DFT results

Q: What does r2SCAN with HSE06 band edges give for interstitial Mn in HfSiO4 [I41/amd] (remark: a lower state may be missing; such peaks were too low in GaN)?
A: The peak photon energy emitted if hole capture by the +1 charge state is radiative is 3.18 eV.

Q: What does r2SCAN+rVV10 with HSE06 band edges give for the Mn interstitial (Mnᵢ) in ordered Mg₀.₅Zn₀.₅Se [No. 115] (chemically ordered alloy) (remark: a lower state may be missing; such peaks were too low in GaN)?
A: The peak photon energy emitted if hole capture by the +1 charge state is radiative is 0.98 eV.

Task: estimate the r2SCAN+rVV10 with HSE06 band edges result for the Al interstitial (Alᵢ) in ordered Mg₀.₇₅Cd₀.₂₅Te [No. 215] (chemically ordered alloy) (remark: a lower state may be missing; an unsure finite-size correction; such peaks were too low in GaN).
Answer: free-to-bound emission peak (radiative electron capture, initial q = +3) 1.12 eV

Q: What does r2SCAN+rVV10 with HSE06 band edges give for the Cr interstitial (Crᵢ) in rock-salt lead(II) selenide (remark: a lower state may be missing; a charge may not be stable; such peaks were too low in GaN; this method missed its lab check on levels)?
A: The free-to-bound emission peak (radiative electron capture, initial q = +2) is 0.32 eV.

Q: What does r2SCAN+rVV10 with HSE06 band edges give for the Zn interstitial (Znᵢ) in ordered AlSb₀.₅As₀.₅ [No. 115] (chemically ordered alloy) (remark: a lower state may be missing; such peaks were too low in GaN)?
A: The peak photon energy emitted if hole capture by the 0 charge state is radiative is 0.80 eV.

Task: estimate the r2SCAN with HSE06 band edges result for Sb on Si's site in ZrSiO4 [I41/amd] (remark: a charge may not be stable; such peaks were too low in GaN; this method missed its lab check on levels).
Answer: peak photon energy emitted if hole capture by the 0 charge state is radiative 2.15 eV

Q: What does r2SCAN with HSE06 band edges give for the Ru interstitial (Ruᵢ) in normal spinel magnesium aluminum oxide (remark: a lower state may be missing; an unsure finite-size correction; such peaks were too low in GaN)?
A: The free-to-bound emission peak (radiative electron capture, initial q = +3) is 3.58 eV.

Task: estimate the r2SCAN with HSE06 band edges result for Bi on Zn's site in MgZnO2 [Pmc21] (an ordered alloy) (remark: an unsure finite-size correction; such peaks were too low in GaN).
Answer: free-to-bound emission peak (radiative electron capture, initial q = +2) 2.39 eV

Task: estimate the r2SCAN with HSE06 band edges result for the Pd interstitial (Pdᵢ) in rhombohedral LN [No. 161] (remark: a lower state may be missing; an unsure finite-size correction; a charge may not be stable; the guest may have taken a host atom's site; such peaks were too low in GaN).
Answer: free-to-bound emission peak (radiative electron capture, initial q = +4) 1.47 eV

Q: What does r2SCAN with HSE06 band edges give for C replacing S (CS) in ordered ZnSe₀.₂₅S₀.₇₅ [No. 215] (chemically ordered alloy) (remark: such peaks were too low in GaN)?
A: The peak photon energy emitted if hole capture by the -2 charge state is radiative is 1.37 eV.

Q: What does r2SCAN with HSE06 band edges give for Rh replacing Zn (RhZn) in ordered Mg₀.₁₂₅Zn₀.₈₇₅Se [No. 216] (chemically ordered alloy, 4b site, 4 Se neighbors, mean bond length 2.47 Å) (remark: such peaks were too low in GaN)?
A: The free-to-bound emission peak (radiative electron capture, initial q = +1) is 1.75 eV.

Q: What does r2SCAN with HSE06 band edges give for Re on Si's site in Si2CN4 [Aea2] (remark: such peaks were too low in GaN)?
A: The free-to-bound emission peak (radiative electron capture, initial q = +1) is 2.74 eV.

Q: What does r2SCAN with HSE06 band edges + a polaron self-interaction correction give for Sr replacing Ga (SrGa) in α-gallium(III) oxide (remark: such peaks were too low in GaN; this method missed its lab check on levels)?
A: The free-to-bound emission peak (radiative electron capture, initial q = 0) is 1.81 eV.

Task: estimate the r2SCAN+rVV10 with HSE06 band edges + a polaron self-interaction correction result for K replacing Cd (KCd) in wurtzite cadmium sulphide (remark: a charge may not be stable; such peaks were too low in GaN; this method missed its lab check on levels).
Answer: free-to-bound emission peak (radiative electron capture, initial q = 0) 1.21 eV

Q: What does r2SCAN+rVV10 with HSE06 band edges give for the As interstitial (Asᵢ) in ordered Ga₀.₅Al₀.₅Sb [No. 115] (chemically ordered alloy) (remark: a lower state may be missing; a charge may not be stable; such peaks were too low in GaN)?
A: The peak photon energy emitted if hole capture by the -1 charge state is radiative is 0.42 eV.

Q: What does r2SCAN with HSE06 band edges give for the Fe interstitial (Feᵢ) in PZT 50/50 (Pb₂ZrTiO₆) [No. 160] (remark: a lower state may be missing; such peaks were too low in GaN)?
A: The peak photon energy emitted if hole capture by the +2 charge state is radiative is 1.43 eV.

Q: What does r2SCAN with HSE06 band edges give for I on As's site in CuAu-ordered GaAlAs2 [P-4m2] (an ordered alloy) (remark: such peaks were too low in GaN)?
A: The peak photon energy emitted if hole capture by the 0 charge state is radiative is 0.95 eV.

Task: estimate the r2SCAN with HSE06 band edges result for the Ni interstitial (Niᵢ) in trigonal yttrium oxyfluoride (remark: a lower state may be missing; such peaks were too low in GaN).
Answer: free-to-bound emission peak (radiative electron capture, initial q = +2) 2.30 eV

Task: estimate the r2SCAN with HSE06 band edges result for Ag on Zr's site in HfZrO4 [Cmmm] (remark: such peaks were too low in GaN).
Answer: peak photon energy emitted if hole capture by the -3 charge state is radiative 1.90 eV

Task: estimate the r2SCAN with HSE06 band edges result for Er replacing Ta (ErTa) in tantalum(V) nitride (Ta₃N₅) [No. 63] (Wyckoff position 4c, coordinated by 6 N at an average distance of 2.08 Å) (remark: a charge may not be stable; such peaks were too low in GaN).
Answer: free-to-bound emission peak (radiative electron capture, initial q = +2) 0.80 eV

Task: estimate the r2SCAN with HSE06 band edges result for the Au interstitial (Auᵢ) in cubic scandia (remark: a lower state may be missing; such peaks were too low in GaN).
Answer: peak photon energy emitted if hole capture by the -1 charge state is radiative 1.94 eV

Task: estimate the r2SCAN with HSE06 band edges result for vanadium replacing In in ordered In₀.₂₅Al₀.₇₅As [No. 215] (chemically ordered alloy) (remark: such peaks were too low in GaN; this method missed its lab check on levels).
Answer: peak photon energy emitted if hole capture by the -1 charge state is radiative 1.54 eV

Q: What does r2SCAN with HSE06 band edges give for Zn replacing Ti (ZnTi) in rutile (titania) (remark: such peaks were too low in GaN)?
A: The free-to-bound emission peak (radiative electron capture, initial q = +1) is 1.49 eV.

Task: estimate the r2SCAN with HSE06 band edges result for Mo replacing Al (MoAl) in ordered In₀.₂₅Al₀.₇₅P [No. 215] (chemically ordered alloy) (remark: such peaks were too low in GaN).
Answer: peak photon energy emitted if hole capture by the 0 charge state is radiative 1.17 eV

Task: estimate the r2SCAN with HSE06 band edges result for Pt on Ga's site in GaAl7N8 [Cm] (an ordered alloy) (remark: such peaks were too low in GaN).
Answer: peak photon energy emitted if hole capture by the -1 charge state is radiative 2.27 eV

Q: What does r2SCAN+rVV10 with HSE06 band edges give for P on Al's site in Al4Sb3As [P-43m] (an ordered alloy) (remark: such peaks were too low in GaN)?
A: The free-to-bound emission peak (radiative electron capture, initial q = +1) is 0.56 eV.

Task: estimate the r2SCAN with HSE06 band edges result for Pt on Al's site in Ga7AlAs8 [F-43m] (an ordered alloy) (remark: such peaks were too low in GaN).
Answer: peak photon energy emitted if hole capture by the -1 charge state is radiative 0.72 eV

Task: estimate the r2SCAN with HSE06 band edges result for Mn replacing In (MnIn) in ordered In₀.₁₂₅Al₀.₈₇₅N [No. 8] (chemically ordered alloy) (remark: such peaks were too low in GaN; this method missed its lab check on levels).
Answer: peak photon energy emitted if hole capture by the -1 charge state is radiative 1.91 eV

Q: What does r2SCAN with HSE06 band edges give for the Pt interstitial (Ptᵢ) in zinc(II) selenide (ZnSe) (remark: a lower state may be missing; such peaks were too low in GaN)?
A: The free-to-bound emission peak (radiative electron capture, initial q = +1) is 1.57 eV.